DFT results

Formula & Symmetry & Method & Result \\
\hline
C40 TaSi2 & P6422 & the Boltzmann equation for a metal (on r2SCAN's electron-phonon coupling, with PBEsol's spin-orbit correction) & mean free path of electrons at 300 K in r2SCAN, with any correction for spin-orbit coupling 8.4 nm; phonon-limited resistivity at 300 K in r2SCAN, with any correction for spin-orbit coupling 30.65 μΩ cm; resistivity at 300 K of a square wire 8 nm wide in r2SCAN, with any correction for spin-orbit coupling 34.5 μΩ cm; Drude lifetime of the electrons at 300 K in r2SCAN, with any correction for spin-orbit coupling 12.1 fs; ratio of the highest to the lowest resistivity by direction 1.75; phonon-limited resistivity at 300 K along the best direction 21.87 μΩ cm \\
Ti$_3$ZnN & No. 63 & phonons alone in r2SCAN, at 300 K & mean free path of electrons at 300 K in r2SCAN, with any correction for spin-orbit coupling 3.4 nm; phonon-limited resistivity at 300 K in r2SCAN, with any correction for spin-orbit coupling 44.04 μΩ cm \\
Ta$_2$N & No. 162 & the Boltzmann equation for a metal (on r2SCAN's electron-phonon coupling, with PBEsol's spin-orbit correction) & mean free path of electrons at 300 K in r2SCAN, with any correction for spin-orbit coupling 5.4 nm; phonon-limited resistivity at 300 K in r2SCAN, with any correction for spin-orbit coupling 32.83 μΩ cm; resistivity at 300 K of a square wire 8 nm wide in r2SCAN, with any correction for spin-orbit coupling 29.3 μΩ cm; Drude lifetime of the electrons at 300 K 9.9 fs; ratio of the highest to the lowest resistivity by direction in r2SCAN, with any correction for spin-orbit coupling 2.26; phonon-limited resistivity at 300 K along the best direction in r2SCAN, with any correction for spin-orbit coupling 20.62 μΩ cm \\
Hf$_3$O & No. 167 & the Boltzmann equation for a metal (on r2SCAN's electron-phonon coupling, with PBEsol's spin-orbit correction) & mean free path of electrons at 300 K in r2SCAN, with any correction for spin-orbit coupling 7.5 nm; phonon-limited resistivity at 300 K 53.58 μΩ cm; resistivity at 300 K of a square wire 8 nm wide in r2SCAN, with any correction for spin-orbit coupling 52.2 μΩ cm; Drude lifetime of the electrons at 300 K in r2SCAN, with any correction for spin-orbit coupling 21.6 fs; ratio of the highest to the lowest resistivity by direction in r2SCAN, with any correction for spin-orbit coupling 2.40; phonon-limited resistivity at 300 K along the best direction in r2SCAN, with any correction for spin-orbit coupling 32.72 μΩ cm \\
PaPd12In3 & P4/mmm & the Boltzmann equation for a metal (on r2SCAN's electron-phonon coupling, with PBEsol's spin-orbit correction) & mean free path of electrons at 300 K in r2SCAN, with any correction for spin-orbit coupling 17.3 nm; phonon-limited resistivity at 300 K 17.38 μΩ cm; resistivity at 300 K of a square wire 8 nm wide in r2SCAN, with any correction for spin-orbit coupling 36.6 μΩ cm; Drude lifetime of the electrons at 300 K in r2SCAN, with any correction for spin-orbit coupling 29.3 fs; ratio of the highest to the lowest resistivity by direction in r2SCAN, with any correction for spin-orbit coupling 3.55; phonon-limited resistivity at 300 K along the best direction in r2SCAN, with any correction for spin-orbit coupling 13.22 μΩ cm \\
V$_6$Mo & No. 148 & phonons alone in r2SCAN, at 300 K & mean free path of electrons at 300 K in r2SCAN, with any correction for spin-orbit coupling 2.2 nm; phonon-limited resistivity at 300 K in r2SCAN, with any correction for spin-orbit coupling 31.97 μΩ cm \\
Sc4AsS4 & I4/m & phonons alone in r2SCAN, at 300 K & mean free path of electrons at 300 K in r2SCAN, with any correction for spin-orbit coupling 8.5 nm; phonon-limited resistivity at 300 K in r2SCAN, with any correction for spin-orbit coupling 36.74 μΩ cm \\
La$_3$As$_2$Te & No. 164 & the Boltzmann equation for a metal (on r2SCAN's electron-phonon coupling, with PBEsol's spin-orbit correction) & mean free path of electrons at 300 K in r2SCAN, with any correction for spin-orbit coupling 13.4 nm; phonon-limited resistivity at 300 K in r2SCAN, with any correction for spin-orbit coupling 25.61 μΩ cm; resistivity at 300 K of a square wire 8 nm wide in r2SCAN, with any correction for spin-orbit coupling 50.8 μΩ cm; Drude lifetime of the electrons at 300 K in r2SCAN, with any correction for spin-orbit coupling 21.3 fs; ratio of the highest to the lowest resistivity by direction in r2SCAN, with any correction for spin-orbit coupling 2.54; phonon-limited resistivity at 300 K along the best direction in r2SCAN, with any correction for spin-orbit coupling 20.44 μΩ cm \\